Computed values

compound, space group, method, remark, formation energy [eV/atom]
IrPtSi2, No. 31, MS2, doubtful: it includes the strain energy of another functional's geometry, -0.58
Nb2MnSi6, No. 21, GGA-PBE, -, -0.43